DFT-r2SCAN gives Pd-doped Σ11 (113)[1-10] symmetric tilt grain boundary in fcc Cu (most stable site, one solute atom per 0.85 nm²) a shortest Pd-Cu distance from the solute of 2.58 Å, a Bader charge of the Pd solute of -0.40 e and a Voronoi volume of the Pd solute of 12.7 Å³.